Computed values

HISS run on Fe₄Pt₃Mn [Pmmm] finished: volume = 14.7 Å³ per atom
SOGGA run on NiSeTe [P2₁3], P = 5 GPa finished: volume = 17.6 Å³ per atom
MACE-MPA-0 (machine-learned potential) run on MgCdHg₂Te₄ [P3m1] finished: bulk elastic modulus = 33 GPa
PET-MAD-S 1.6 (machine-learned potential) run on Ti₃TaTl₂C₂ [P3m1] finished: GH = 73.05 GPa, aggregate Young's modulus Y (VRH) = 182.9 GPa, elastic constant C11 = 226.2 GPa, elastic constant C12 = 62.58 GPa, elastic constant C13 = 73.27 GPa, elastic constant C33 = 236.9 GPa
r2SCAN+D3(BJ) run on P₄Se₂S₃ [C2/c] finished: electron effective mass = 0.53 m_e
MS-PBEl run on SrCrFeP₂ [I4̄m2] finished: magnetic moment per atom = 0.69 μ_B/atom
DFT (PBEsol) run on Li₆UO₆ [R3̄m], uniaxial strain ∥ [11̄00]: +2% finished: strain energy = 1.427 meV per atom, uniaxial tensile stress (negative in compression) = 2.055 GPa
DFT (PBEsol) run on RbScGaF₇ [Amm2], uniaxial strain ∥ [001]: -2.4% finished: strain energy = 2.690 meV per atom, uniaxial tensile stress (negative in compression) = -2.256 GPa